Task: estimate the r2SCAN+rVV10//rev-vdW-DF2 result for the reaction 2 Co(iPr-dad)2(g) + SiHCl3(g) → Co2Si(s) + 21/2 C2H4(g) + 8 HCN(g) + 3 CH4(g) + 3 HCl(g) (iPr-dad: 1,4-diisopropyl-1,4-diazabutadiene) (remark: this method missed its lab check, putting depositions too far uphill).
Answer: electronic reaction energy 21.75 eV, reaction free energy with each gas at 1 bar (200 °C) 3.30 eV, reaction free energy with each gas at 1 bar (300 °C) -0.11 eV and reaction free energy with each gas at 1 bar (400 °C) -3.50 eV

Task: estimate the RPBE//rev-vdW-DF2 result for the reaction Ni(iPr-amd)2(g) + 1/2 [AlCl3]2(g) + 1/2 H2(g) → NiAl(s) + 2 CH3CH(CH3)NC(CH3)NC(CH3)CH3(g) + 3 HCl(g) (iPr-amd: N,N'-diisopropylacetamidinate) (remark: this method missed its lab check, putting depositions too far uphill).
Answer: electronic reaction energy 2.16 eV, reaction free energy with each gas at 1 bar (200 °C) -0.59 eV, reaction free energy with each gas at 1 bar (300 °C) -1.09 eV and reaction free energy with each gas at 1 bar (400 °C) -1.58 eV

Q: What does rev-vdW-DF2 give for the PtF6 + H2O reaction PtF6(g) + 3 H2O(g) → Pt(s) + 3/2 O2(g) + 6 HF(g) (remark: this method missed its lab check, putting depositions too far uphill)?
A: The electronic reaction energy is -1.30 eV, the reaction free energy with each gas at 1 bar (200 °C) is -3.74 eV, the reaction free energy with each gas at 1 bar (300 °C) is -4.21 eV and the reaction free energy with each gas at 1 bar (400 °C) is -4.68 eV.

Q: What does RPBE//rev-vdW-DF2 give for the reaction 3 Ni(Me-amd)2(g) + SiHCl3(g) → Ni3Si(s) + 6 CH3NCCH2(g) + 6 HCN(g) + 8 H2(g) + 3 HCl(g) (Me-amd: N,N'-dimethylacetamidinate) (remark: this method missed its lab check, putting depositions too far uphill)?
A: The electronic reaction energy is 15.58 eV, the reaction free energy with each gas at 1 bar (200 °C) is -0.46 eV, the reaction free energy with each gas at 1 bar (300 °C) is -3.22 eV and the reaction free energy with each gas at 1 bar (400 °C) is -6.00 eV.

Q: What does RPBE//rev-vdW-DF2 give for the reaction 2 MoOCl4(g) + 4 SiH3Cl(g) → MoSi2(s) + MoO2Cl2(g) + 2 SiCl2(g) + 3 Cl2(g) + 6 H2(g) (remark: this method missed its lab check, putting depositions too far uphill)?
A: The electronic reaction energy is 7.22 eV, the reaction free energy with each gas at 1 bar (200 °C) is 3.46 eV, the reaction free energy with each gas at 1 bar (300 °C) is 2.75 eV and the reaction free energy with each gas at 1 bar (400 °C) is 2.05 eV.

Task: estimate the optB88-vdW//rev-vdW-DF2 result for the deposition of ZrSi2(s) from ZrBr4(g) and 4 SiH3N(CH3)2(g), releasing 4 CH3NCH2(g), 2 SiBr2(g) and 8 H2(g) (remark: this method missed its lab check, putting depositions too far uphill).
Answer: electronic reaction energy 9.04 eV, reaction free energy with each gas at 1 bar (200 °C) 2.61 eV, reaction free energy with each gas at 1 bar (300 °C) 1.49 eV and reaction free energy with each gas at 1 bar (400 °C) 0.35 eV

Q: What does r2SCAN+rVV10//rev-vdW-DF2 give for the reaction Co(EtCp)2(g) + AlH(CH3)2(g) → CoAl(s) + 2 cyclo[C(CHCH3)CHCHCHCH](g) + 1/2 H2(g) + 2 CH4(g) (remark: this method missed its lab check, putting depositions too far uphill)?
A: The electronic reaction energy is -0.65 eV, the reaction free energy with each gas at 1 bar (200 °C) is -2.17 eV, the reaction free energy with each gas at 1 bar (300 °C) is -2.47 eV and the reaction free energy with each gas at 1 bar (400 °C) is -2.76 eV.

Task: estimate the rev-vdW-DF2 result for the reaction 11 W(s) + W(C6H6)2(g) → 12 WC(s) + 6 H2(g) (remark: this method missed its lab check, putting depositions too far uphill).
Answer: electronic reaction energy -8.59 eV, reaction free energy with each gas at 1 bar (200 °C) -12.39 eV, reaction free energy with each gas at 1 bar (300 °C) -12.88 eV and reaction free energy with each gas at 1 bar (400 °C) -13.36 eV

Q: What does optB88-vdW//rev-vdW-DF2 give for the reaction Zr(N(CH3)2)3Cp(g) + 13/2 Al(CH3)3(g) → ZrAl3(s) + 7/2 Al(CH3)2Cp(g) + 3 CH3NCH2(g) + 14 H2(g) (remark: this method missed its lab check, putting depositions too far uphill)?
A: The electronic reaction energy is 10.46 eV, the reaction free energy with each gas at 1 bar (200 °C) is 2.00 eV, the reaction free energy with each gas at 1 bar (300 °C) is 0.72 eV and the reaction free energy with each gas at 1 bar (400 °C) is -0.59 eV.

Q: What does RPBE//rev-vdW-DF2 give for the reaction Ru(chd)(CO)3(g) + 3 H2O(g) → Ru(s) + C6H6(g) + 3 CO2(g) + 4 H2(g) (chd: 1,3-cyclohexadiene) (remark: this method missed its lab check, putting depositions too far uphill)?
A: The electronic reaction energy is 0.06 eV, the reaction free energy with each gas at 1 bar (200 °C) is -2.75 eV, the reaction free energy with each gas at 1 bar (300 °C) is -3.18 eV and the reaction free energy with each gas at 1 bar (400 °C) is -3.62 eV.

Q: What does optB88-vdW//rev-vdW-DF2 give for the reaction Ni(iPr-dad)2(g) + 2 SiH3CH3(g) → NiSi2(s) + 2 iPr-dad(g) + C2H2(g) + 5 H2(g) (iPr-dad: 1,4-diisopropyl-1,4-diazabutadiene) (remark: this method missed its lab check, putting depositions too far uphill)?
A: The electronic reaction energy is 3.79 eV, the reaction free energy with each gas at 1 bar (200 °C) is 0.00 eV, the reaction free energy with each gas at 1 bar (300 °C) is -0.66 eV and the reaction free energy with each gas at 1 bar (400 °C) is -1.33 eV.

Task: estimate the r2SCAN+rVV10//rev-vdW-DF2 result for the reaction Ti(N(CH3)2)2Cl2(g) + 2 SiHCl3(g) + 2 H2(g) → TiSi2(s) + 2 CH3NCH2(g) + 8 HCl(g) (remark: this method missed its lab check, putting depositions too far uphill).
Answer: electronic reaction energy 9.71 eV, reaction free energy with each gas at 1 bar (200 °C) 6.05 eV, reaction free energy with each gas at 1 bar (300 °C) 5.37 eV and reaction free energy with each gas at 1 bar (400 °C) 4.69 eV